First-principles data

Formula  Symmetry  Case  Method  Remark  Result
amorphous InGaZnO4 (cooled at 270 K/ps)  -  O atom (neighbours Zn at 1.92 Å (which has 4 O), Zn at 1.95 Å (4 O), Zn at 1.99 Å (4 O), Zn at 2.03 Å (4 O); 3.13 Å from the defect) at an O vacancy (charge +2; the missing O was bonded to 2 In and 2 Zn; nearest metals In at 2.2 Å, In at 2.4 Å, Zn at 2.7 Å, Zn at 2.9 Å and Zn at 3.1 Å), 1 eV broadening, energy scale calibrated to ZnO's measured peak  r2SCAN with half a core hole  not checked against measurements; a learned potential made the glass  peak cross-section of the O K-edge absorption (1st of 2 peaks) 1.78 Mb; peak cross-section of the O K-edge absorption (2nd of 2 peaks) 0.55 Mb
a-HfO2 (6.7 OH/nm²)  -  MoCl5 adsorbed on a full inhibitor layer of ethanol (bound by EtOH + OH* → C2H5O* + H2O; 5.9 per nm²), supercell area of 1.19 nm²  transition-state theory on HSE06-D3(BJ)//r2SCAN+rVV10  not checked against measurements; its electronic state is in doubt; one patch of a glass that a learned potential made; with estimated vibrations  Arrhenius activation energy of molecular desorption (400 °C) 0.63 eV; log10 of the rate constant of molecular desorption in s⁻¹ (250 °C) 10.5; log10 of the rate constant of molecular desorption in s⁻¹ (400 °C) 11.9; log10 of the rate constant of molecular desorption in s⁻¹ (550 °C) 12.7
gaseous HfCpBr  -  name: bromo(cyclopentadienyl)hafnium  PBE0-D3(BJ)//ωB97X-D3(BJ)  not checked against measurements  anion vertical detachment energy 0.69 eV
the gas-phase dissociation InBr3(OMe2) → InBr2(OMe2) + Br  -  -  B2GP-PLYP-D3(BJ)//ωB97X-D3(BJ)  not checked against measurements  bond dissociation energy at 0 K 3.43 eV
antipolar orthorhombic (Pbca) Hf0.5Zr0.5O2 with Al on 6.25% of the cation sites and compensating vacancies on 1.56% of the O sites  -  clamped to the polar phase's (111) plane at -1% biaxial strain, in its own lowest orientation, one quasi-random Hf15Zr15Al2O63 cell  r2SCAN+rVV10  -  volume per cation site 32.56 Å³; mean in-plane stress (positive if tensile) -3.7 GPa
bare TiN(100) slab  -  reaction [C2H5O]* + MoCl5 → Cl* + [C2H5O]MoCl4 at a full inhibitor layer of ethanol (bound by EtOH → C2H5O* + ½ H2; 6.7 per nm²), supercell area of 1.78 nm²  optB88-vdW//r2SCAN+rVV10  not checked against measurements; from a constrained structure, not a true saddle  transition-state energy (relative to the separated reactants) 0.62 eV
2H-WS2  P63/mmc  interstitial P atom  DD-RSH-CAM  a lower state may be missing; this method missed its lab check  highest stable charge 0.00 e; lowest stable charge -1 e
bare Ge(100) slab with p(2×2) dimer buckling  -  F atom (bonded to Ge of the surface) of reacted NF3 (split into F2N (on Ge) and F (on Ge)), adsorption density 0.78 nm⁻²  PBEsol ΔSCF on r2SCAN+rVV10 geometries  not checked against measurements; other products may be lower  core-level F 1s binding-energy shift (relative to F bonded to N in gaseous NF3) -5.90 eV
wurtzite Ga0.75Sc0.25N alloyed with Y at 2.08% of the cation sites  -  σ = 0, single SQS configuration, Ga35Sc12YN48  r2SCAN meta-GGA  not checked against measurements  static permittivity perpendicular to c (at fixed strain) 10.60; static permittivity along c (at fixed strain) 12.85
(101)-oriented alpha-cristobalite SiO2 with 4.9 Q3 Si-OH surface sites per nm²  -  band of the Si-O stretch of OH bonded to Si (mixed with the motion of the slab's own bonds; bend of OH bonded to Si; the highest in wavenumber of 3 such; one mode per cell) at the reacting site after the step O-H* + Si(nPr)(OMe)3 → O-Si(nPr)(OMe)2* + MeOH, simulation cell of 1.6 nm²  r2SCAN+rVV10  the product may have lower forms  mean length of the stretching bonds 1.607 Å; Cartesian force constant between the bond's two atoms (along the bond) 29.6 eV/Å²; share of the named motion in the band 36 %
aqueous cleavage of the Si-O bond of SiH-O at a corner of the cage Si4O6, whose other corners bear H (a cluster model of hydrogen silsesquioxane) by water  -  +3 explicit H2O, pure H2O, associative  PBE0-D3(BJ)/SMD//B3LYP-D4  this method missed its lab check; in ωB97M-V/SMD it lies below a neighboring minimum, so is no barrier from that side  Gibbs energy of the second transition state relative to the separated reactants (2 H transfers, 25 °C) 41.6 kJ/mol; Gibbs energy of the third transition state relative to the separated reactants (Si-O breaks and 2 H transfers, 25 °C) 44.7 kJ/mol
the aqueous cleavage of the Ge-O bond of GeCl2(OH)-OGeH3 (a cluster model of GeO2) by HF2⁻  -  3 further explicit waters, etchant at 1 mol/L, associative path  r2SCAN-D4/SMD//B3LYP-D4  this method missed its lab check; the change with temperature is unreliable  log10 of the Eyring rate per bond in s⁻¹ (80 °C, 1 mol/L of etchant) 6.7
Ni(acac)2 adsorbed on bare NiSi(010), in the setting Pnma, whose b is the shortest axis  -  coverage 0.44 per nm², intact  vdW-DF2  not checked against measurements; the thin slab distorts; the surface is metastable, as it has a lower form  adsorption energy (negative if bound) -1.52 eV
SiH2 transfer from adsorbed cyclo[C(CH2CH3)(SiH2)CHCHCHCH] to the Ru/Si-terminated (110) surface of CsCl-type RuSi to leave adsorbed EtCp  -  -  r2SCAN+rVV10//rev-vdW-DF2  not checked against measurements  reaction energy (each species adsorbed separately) 0.39 eV
amorphous multicomponent oxide with In, Ga and Zn cations in a mole ratio of 1:3:2  -  O atom (bonded to 2 Ga and 1 Zn; 3.71 Å from the defect) at interstitial H (charge -1; as a hydroxyl; nearest metals Ga at 2.4 Å, Zn at 2.6 Å, In at 3.0 Å, Ga at 3.1 Å and Zn at 3.3 Å)  HSE06 on r2SCAN geometries  such values missed their lab check; a learned potential made the glass; metals trap two of the electrons, and in HSE06 such forms are almost never as stable as charge +1; includes a lasting rearrangement of the glass  quadrupole coupling C_Q of ¹⁷O 4.70 MHz
the gas-phase reaction Pt(hfac)2 → Pt(hfac) + hfac  -  hfac: hexafluoroacetylacetonato  ωB97M-V//PBE0-D3(BJ)  not checked against measurements  bond dissociation enthalpy at 298 K 460.6 kJ/mol; Gibbs energy of reaction at 298 K and 1 bar 384 kJ/mol; Gibbs energy of reaction at 500 K and 1 bar 331 kJ/mol; Gibbs energy of reaction at 700 K and 1 bar 278 kJ/mol
amorphous In-Ga-Zn oxide (In:Ga:Zn = 4:2:3)  -  O atom (bonded to 4 In; 3.84 Å from the defect) at interstitial H (charge -1; as a hydroxyl; nearest metals Zn at 2.4 Å, In at 2.6 Å, In at 2.6 Å, In at 3.0 Å and In at 3.0 Å)  r2SCAN meta-GGA  such values missed their lab check; a learned potential made the glass; it may ionize in a larger cell; metals trap two of the electrons, and in HSE06 such forms are almost never as stable as charge +1; includes a lasting rearrangement of the glass  quadrupole coupling C_Q of ¹⁷O 2.57 MHz; field-gradient asymmetry η 0.43
zinc-blende GeSi  F-43m  substitutional Bi on the Si site, ordered host, defect in charge state +1, excluding free-carrier scattering  PBEsol (partly with r2SCAN force constants) + T-matrix and Boltzmann transport  the same calculation in r2SCAN missed its lab check on dopants that give free carriers; from a small supercell, whose images affect the defect strongly; the real, disordered material conducts heat much less well  lattice thermal conductivity at 300 K (1e17 defects/cm³) 106 W/(m K); lattice thermal conductivity at 300 K (1e18 defects/cm³) 95.2 W/(m K); lattice thermal conductivity at 300 K (1e19 defects/cm³) 72.4 W/(m K); lattice thermal conductivity at 300 K (1e20 defects/cm³) 37.1 W/(m K); lattice thermal conductivity at 300 K (1e21 defects/cm³) 12.2 W/(m K)
gaseous TaHCl  -  name: chlorohydridotantalum  ωB97M-V without VV10//ωB97X-D3(BJ)  a ground state's spin is unsure  dipole moment 1.73 D
Si  -  substitutional Tc, charge -1, atom: Si with 1 Tc at 2.33 Å and 3 Si at 2.36 Å, 2.3 Å from the defect  PBEsol ΔSCF on r2SCAN geometries  such values missed their lab check; one k-point can split like atoms by about 0.3 eV; the frozen core may make Si's shifts 10 to 20% too large  core-level Si 2p binding-energy shift (relative to the perfect crystal) -0.77 eV
N1 Ta1  Fm-3m  under [100] uniaxial tensile stress  r2SCAN meta-GGA  in r2SCAN the structure is unstable, or nearly so, even before it's strained  volume change (at 1% tensile strain) 0.7 %; volume change (at 2.5% tensile strain) 1.7 %; volume change (at 5% tensile strain) 3.2 %; volume change (at 7.5% tensile strain) 4.5 %; volume change (at 10% tensile strain) 6.0 %; volume change (at 11.6% tensile strain) 7.0 %
B3 Ru2  P63/mmc  single-crystalline, (11-20) top surface, in-plane current with I ⟂ [1-100], specularity parameter p = 0 at all surfaces  r2SCAN + a Boltzmann size-effect model  not checked against measurements; its bulk resistivity comes from a calculation that missed its lab check  square-wire resistivity at 295 K (5 nm wide) 21.1 μΩ cm; square-wire resistivity at 295 K (10 nm wide) 15.2 μΩ cm; square-wire resistivity at 295 K (20 nm wide) 11.9 μΩ cm
Rh  Fm-3m  La on Rh's site at the top of the slip by 1/6[11-2] on (111)  RPBE on r2SCAN geometries  not checked against measurements  segregation energy (on the site nearest the fault plane, negative if bound) -0.422 eV
bare Ir(111) surface  -  C atom (bonded to 2 H and 2 C; one of 2 alike) of intact adsorbed (1,3-cyclohexadiene)(methylcyclopentadienyl)iridium, adsorption density 0.98 nm⁻²  r2SCAN ΔSCF on r2SCAN+rVV10 geometries  not checked against measurements; partly dissociated, with a bond stretched by over 18%  initial-state part of the C 1s shift (relative to C bonded to 2 H and 2 C in gaseous Ir(MeCp)(chd), after adding the adsorbate-free surface's work function) 2.66 eV